orthorhombic ZrRhPtCu intermetallic (Pmmm)
functional: DFT (r2SCAN)
Im ε_inter at ħω = 3 eV: 28
Im ε_inter at ħω = 5 eV: 8.2

tetragonal ScPd4Au3 intermetallic (I4/mmm)
functional: DFT (r2SCAN)
Im ε_inter at ħω = 0.5 eV: 50
Im ε_inter at ħω = 0.75 eV: 67
Im ε_inter at ħω = 1 eV: 47
Im ε_inter at ħω = 1.25 eV: 34
Im ε_inter at ħω = 1.5 eV: 34
Im ε_inter at ħω = 2 eV: 24